Simulation summary

crystal	theory	remark	result
ZrSeS/WS2 heterobilayer	HSE06 with r2SCAN's spin-orbit shift	-	calculated E_g(WS2) 2.044 eV; calculated E_g(ZrSeS) 1.376 eV
Pbam Y4C5(010) on P63/mmc V2AlC(0001)	r2SCAN+rVV10	-	interface separation energy 4.29 J/m^2; minimum interfacial distance 1.95 Å; contact potential -2.02 eV
Mg(0001)/single-layer GaSe contact	r2SCAN+rVV10 with HSE06 band edges	this method failed a lab check: a barrier's change between two contacts, against spectra	Schottky barrier height for electrons 0.572 eV; Schottky barrier height for holes 2.416 eV
AlN(0001)–SrGe interface	r2SCAN	-	γ_int 1.65 J/m^2
amorphous Dy0.8Mg0.2O1.4 on GaN	r2SCAN with hybrid band edges	a learned potential made the glass; 4f levels left out	valence-edge offset (barrier for holes) 0.941 eV
I-42d CdSnAs2(110)/I-42d AgAlTe2(110)	r2SCAN+rVV10	-	interface separation work (W_sep) 1.10 J/m^2; minimum distance across the interface 2.42 Å; interface dipole energy -0.06 eV
3C-SiC(001)–TiAl3 interface	r2SCAN	-	γ_int 2.18 J/m^2
Ni(001) on an Al2O3(01−12) (corundum type) substrate	r2SCAN+rVV10	-	separation between the metal and substrate slabs 1.96 Å
P-3m1 Ta2C(0001)/Fm-3m TiC(100)	r2SCAN+rVV10	-	interface separation energy 4.44 J/m^2; minimum interfacial distance 2.22 Å; contact potential 0.46 eV
largely disordered LuW on amorphous ZrO2 with 4.5 O/nm² between them	r2SCAN with HSE06 band edges	a learned potential made the glass; doubtful	Schottky barrier height for holes 4.384 eV
KNbO3/Sr0.5Pb0.5TiO3 on PrScO3(001)	a dielectric-dependent hybrid + SOC	this method failed a lab check: barrier for electrons	conduction band offset E_c(Sr0.5Pb0.5TiO3) − E_c(KNbO3) 0.550 eV
Cmcm CaAg(111)/I4/mmm Ba2PbO4(001)	r2SCAN+rVV10	-	minimum interfacial distance 2.07 Å; interface dipole potential 0.84 eV